Calculated properties

When a sheet of NiO8Cl2 (biaxial strain ε∥ = +1%) is calculated with r2SCAN, the E_vac − E_CBM is 5.7 eV.
When a sheet of gallium monotelluride is calculated with HSE06@PBE, the E_vac − E_CBM is 3.5 eV.
When a sheet of SnGeS2Se2 (uniaxial strain εxx = -1%, x ∥ shortest lattice vector) is calculated with HSE06@PBE, the E_vac − E_CBM is 5.3 eV.
When a sheet of ordered W0.5Mo0.5S2 (uniaxially strained in-plane by +6%, normal to a shortest lattice vector, remaining dimensions unchanged) is calculated with PBE, the E_vac − E_CBM is 4.5 eV.
We ran RPBE on a sheet of plumbous oxide (using the SnO cell parameters) and found that its E_vac − E_CBM is 1.8 eV.
When a sheet of Hg6Si2O7 (uniaxial strain εxx = -1.2%, x ∥ shortest lattice vector) is calculated with LDA, the E_vac − E_CBM is 2.9 eV.
When a sheet of copper monobromide (using the CuI cell parameters) is calculated with PBE, the E_vac − E_CBM is 3.8 eV.
When a sheet of WO2 is calculated with revPBE, the E_vac − E_CBM is 5.0 eV.
We ran LDA on a sheet of SnSSe (uniaxial strain εyy = +2.25%, y in-plane and ⊥ shortest lattice vector) and found that its E_vac − E_CBM is 5.7 eV.
We ran PW91 on a sheet of diantimony trisulfide and found that its E_vac − E_CBM is 4.8 eV.
We ran PBE on a sheet of GeInSbTe4 (on the lattice of GeBiSbTe4) (remark: doubtful) and found that its E_vac − E_CBM is 4.9 eV.
When a sheet of Bi4S3Te3 is calculated with PBE, the E_vac − E_CBM is 5.0 eV.
We ran PBEsol on a sheet of MgP2SnS6 (biaxial strain ε∥ = +1.6%) and found that its E_vac − E_CBM is 4.0 eV.
We ran PBEsol on a sheet of CdBrI (biaxial strain ε∥ = +0.8%) (remark: doubtful) and found that its E_vac − E_CBM is 3.9 eV.
When a sheet of ZrHf2S2Se4 is calculated with r2SCAN, the E_vac − E_CBM is 5.1 eV.
When a sheet of SnS2 is calculated with PBE, the E_vac − E_CBM is 5.2 eV.
When a sheet of WSeTe is calculated with PBEsol, the E_vac − E_CBM is 3.4 eV.
We ran PBE on a sheet of GeSb2Se2Te2 (remark: doubtful) and found that its E_vac − E_CBM is 5.2 eV.
We ran r2SCAN on a sheet of indium(II) selenide and found that its E_vac − E_CBM is 4.4 eV.
We ran PBE on a sheet of As2Te3 and found that its E_vac − E_CBM is 4.2 eV.
When a sheet of GeBiSbS4 is calculated with MS2 (remark: doubtful), the E_vac − E_CBM is 5.1 eV.
We ran PBE on a sheet of ordered MoS0.5Se1.5 (remark: doubtful) and found that its E_vac − E_CBM is 3.9 eV.
We ran revTPSS on a sheet of ordered GeS0.5Se0.5 (biaxial strain ε∥ = +1.2%) and found that its E_vac − E_CBM is 3.4 eV.
We ran WC on a sheet of lead(II) selenite and found that its E_vac − E_CBM is 5.3 eV.
We ran optB86b-vdW on a sheet of ZrTi2S6 and found that its E_vac − E_CBM is 5.8 eV.
When a sheet of CdSnSe2 (uniaxial strain εxx = +1.5%, x ∥ shortest lattice vector) is calculated with r²SCAN+D3(BJ) (remark: doubtful), the E_vac − E_CBM is 4.0 eV.
When a sheet of GeSSe is calculated with r2SCAN (remark: doubtful), the E_vac − E_CBM is 5.9 eV.
We ran rev-vdW-DF2 on a sheet of GeBi2Se2Te2 (remark: doubtful) and found that its E_vac − E_CBM is 5.2 eV.
We ran HSE06@PBE on a sheet of Bi3Sb3SeS2Te6 (biaxial strain ε∥ = +0.8%) (remark: doubtful) and found that its E_vac − E_CBM is 3.9 eV.
We ran LDA on a sheet of GeSe (remark: doubtful) and found that its E_vac − E_CBM is 3.7 eV.
We ran r2SCAN on a sheet of aluminium trichloride and found that its E_vac − E_CBM is 1.9 eV.
When a sheet of zirconium chloronitride is calculated with PBE0@PBE, the E_vac − E_CBM is 3.9 eV.